- F⁻ attack on a Si(OSiH3)3-OH cluster representing SiO2 with Si–O bond rupture in aqueous medium, microsolvated by 3 extra waters, 1 mol/L etchant, associative route: ωB97M-V/SMD//B3LYP-D4 (remark: this method missed its lab check; the change with temperature is unreliable) Gibbs energy barrier at 80 °C (largest rise from the reactants or any minimum reached first) 102.3 kJ/mol, log10 of the Eyring rate per bond in s⁻¹ (80 °C, 1 mol/L of etchant) -2.3
- aqueous cleavage of the Ge-O bond of Ge(GeH3)3-OH (a cluster model of germanium) by F⁻, microsolvated by 3 extra waters, 1 mol/L etchant, associative route: LC-ωPBE-D3(BJ)/SMD//B3LYP-D4 (remark: this method missed its lab check) Gibbs energy of the reactant complex relative to the separated reactants (25 °C) 29.9 kJ/mol, Gibbs energy of the intermediate relative to the separated reactants (adduct, 25 °C) 48.9 kJ/mol, Gibbs energy of the second transition state relative to the separated reactants (Ge-O breaks and H transfer, 25 °C) 79.9 kJ/mol, Gibbs energy of the product complex relative to the separated reactants (25 °C) 62.3 kJ/mol
- monoclinic ZrO2, V_O–V_Zr complex, charge -1, spin 1/2, on the O site with 3 Zr at a mean 2.09 Å, about C1 symmetry, nucleus: Zr with 7 O at 2.04 to 2.28 Å, 4.55 Å from the atom with the most spin: HSE06 (remark: this charge is never the stable one; the isotropic part lacks core polarization) axial ⁹¹Zr hyperfine coupling b (A∥ = a + 2b) -0.31 MHz
- SiO2(101) (α-cristobalite, 4.9 single silanols/nm²), band of the bend of OH bonded to Hf and Si (one mode per cell) at the reacting site after the step O-HfCl3* + H2S → O-HfCl2(SH)* + HCl (earlier: HfCl4 binds at O-H and loses Cl as HCl), 1.6 nm² per periodic cell: r2SCAN+rVV10 (remark: such values missed their lab check in r2SCAN+rVV10; the product may have lower forms) harmonic wavenumber 1101 cm-1
- tetragonal (P42/nmc) ZrO2 with uncompensated vacancies on 6.25% of the O sites, stress-free, Zr32O60 cell: r2SCAN+rVV10 effective coordination number of Zr 6.4, mean bond length of Zr 2.158 Å, effective coordination number of O 3.4, mean bond length of O 2.157 Å
- dissociative attachment process e + GaCl2(NC4H8) → Cl + GaCl(NC4H8)⁻ in the gas phase, ligand: pyrrolidino: r2SCAN-D4//ωB97X-D3(BJ) (remark: not checked against measurements) thermochemical threshold energy at 0 K 2.01 eV
- SiH2Cl(a) → SiH2(a) + Cl(a) on the Mo(110) facet: RPBE//rev-vdW-DF2 (remark: not checked against measurements) reaction energy (each species adsorbed separately) -0.71 eV
- (0001)-oriented β-Si3N4 with 6.0 NH2 and 6.0 NH surface species per nm², band of the torsion of CH3 bonded to N (mixed with the torsion of CH3 bonded to C; 2 modes per cell) at the reacting site after the step N-H* + Hf(NEtMe)4 → N-Hf(NEtMe)3* + HNEtMe, 1.5 nm² per periodic cell: PBEsol (remark: not checked against measurements; the product may have lower forms; less sure, as it couples to atoms that were held; rough, from few k-points) infrared intensity (per cell, summed over both in-plane directions) 8.6 km/mol
- α-Al2O3 (0001) (hydroxylated, bridging OH: 15.3 nm⁻²), surface O atom (bonded to H and 2 Al, and to Hf of the adsorbate; 0.1 Å above the adsorbate-free surface's top heavy atom; one of 2 alike) beside the adsorbed product of the step O-H* + Hf(OMe)4 → O-Hf(OMe)3* + MeOH, 0.73 nm⁻² coverage: r2SCAN+rVV10 (remark: the product may have lower forms) bond length O-H 0.97 Å, shortest bond length O-Al 1.87 Å, longest bond length O-Al 2.07 Å, bond length O-Hf (to the adsorbate) 2.28 Å
- bare TiN(100), reaction [C2H3O2]* + TiCl4 → Cl* + [C2H3O2]TiCl3* at a full inhibitor layer of acetic acid (bound by AcOH → C2H3O2* + ½ H2; 5.6 per nm²), 1.78 nm² cell: r2SCAN+rVV10 (remark: not checked against measurements; an unconfirmed saddle) transition-state energy (relative to the separated reactants) -0.27 eV
- gaseous Zn(OSiMe3)2⁻, doublet, anion of: bis(trimethylsiloxo)zinc: ωB97X-D3(BJ) Hirshfeld charge on the Zn atom 0.19 e, least positive Hirshfeld charge on one trimethylsiloxo ligand -0.61 e, most positive Hirshfeld charge on one trimethylsiloxo ligand -0.58 e, Hirshfeld spin population on the Zn atom 0.80, lowest Hirshfeld spin population on one trimethylsiloxo ligand 0.08, highest Hirshfeld spin population on one trimethylsiloxo ligand 0.12
- InGaZnO4 (P2/m), N_O–Zn_Ga complex, Ga and Zn ordered in rows, charge +3, spin 1/2, on the O site with 1 Ga and 3 In at a mean 2.15 Å, about C1 symmetry, nucleus: Ga with 5 O at 1.85 to 2.23 Å, 3.52 Å from the atom with the most spin: PBEsol on HSE06 geometries quadrupole coupling eQVzz/h of ⁶⁹Ga 18.3 MHz, net spin on the atom (in its Voronoi cell) 0.001 electrons
- thermal Ru ALD (Ru(dmpd)2 + O2) on Ru(0001), doses: 10 Pa for 2 s then 100 Pa for 10 s, with 5 s purges, dmpd: 2,4-dimethylpentadienyl: a mean-field microkinetic model on optB88-vdW//rev-vdW-DF2 (worse than guessing on published processes) (remark: this model missed its lab check; the model has no sink for the precursor's carbon, so any that stays limits growth; no sign that the precursor is stable) highest temperature of the ALD window (scanned from 50 to 400 °C) 400 °C
- zinc-blende SiGe (F-43m), vacancy of Ge next to a vacancy of Si, an ordered alloy, charge -3, spin 1/2, about C1 symmetry: r2SCAN on HSE06 geometries (remark: sensitive to the k-mesh) net spin on all the Ge atoms 0.62 electrons, net spin on all the Si atoms 0.38 electrons
- hydroxylated (-111) surface of monoclinic HfO2 with 2.3 terminal and 2.3 bridging OH groups per nm², O atom (in CH3O3S; bonded to S; accepting an H bond from O) of the adsorbed product of the step OH* + MeSO3H → O3SMe* + H2O, 0.76 nm⁻² coverage: r2SCAN+rVV10 (remark: the product may have lower forms) bond length O-S 1.45 Å, hydrogen-bond length from H to its acceptor (accepted from O) 2.03 Å, height above the adsorbate-free surface's top heavy atom 1.2 Å
- bare C54-TiSi2(001), tricarbonyl(trimethylenemethane)ruthenium adsorbed on a full inhibitor layer of 3-hexyne (bound by hexyne → C6H9* + H*; 2.6 per nm²), less one molecule per cell,, 1.57 nm² cell, gas at 10 Pa: transition-state theory on rev-vdW-DF2//r2SCAN+rVV10 (remark: not checked against measurements; the slab has a lower form; with estimated vibrations) log10 of the equilibrium fractional coverage by the intact molecule, ignoring reactions (250 °C) -6.7